Simulation summary

crystal  system  method  remark  isotropic ³¹P hyperfine coupling constant [MHz]  anisotropic part of the ³¹P hyperfine tensor, (A∥ − a_iso)/2 [MHz]
GaP (gallium phosphide)  phosphorus-site sulfur paired with phosphorus-site oxygen (SP–OP), charge +1, spin 1/2, about Cs symmetry, nucleus: P with 4 Ga at 2.34 to 2.37 Å, 6.03 Å from the atom with the most spin  PBEsol on HSE06 geometries  this charge is never the stable one; the isotropic part lacks core polarization; in a test radical the isotropic part was over 25% off the all-electron value  20.8  4.45